Calculated properties

At the HSE06-D3(BJ)//r2SCAN+rVV10 with a ωB97M-V cluster correction level, the etch step (*CH2)SiF3 + HF(g) + NH3(g) → *CH3 + NH3(g) + SiF4(g) (HF breaking the last Si-C back bond, with NH3 as the proton's relay) on α-cristobalite SiO2(101) at a single-silanol coverage of 4.9 groups/nm² (1.63 nm² cell) (remark: r2SCAN+rVV10 missed its lab check on barriers; a barrierless path may exist; a higher saddle may lie on the way; the saddle covers only a later part of the step; the saddle covers only part of the step) shows a transition-state energy relative to the adsorbed products of 1.71 eV.
According to rev-vdW-DF2//r2SCAN+rVV10, the etch step (*N)2(*NH)SiF + H2O(g) → (*N)2SiF(OH)···*NH2 (H2O adding across the Si-N back bond (to *NH)) on amorphous Si3N4 surface terminated with 4.3 NH2 and 4.3 NH per nm² (at the Si that starts bonded to F at 1.61, N at 1.70, N at 1.78 and N at 1.82 Å, 1.16 nm² cell) (remark: r2SCAN+rVV10 missed its lab check on barriers; its edge-sharing tetrahedra may be unusually reactive; one patch of a glass that a learned potential made; one site of one small amorphous model; other bonds change too; the surface is metastable, as it has a lower form) has an Ea (reverse) of 3.85 eV.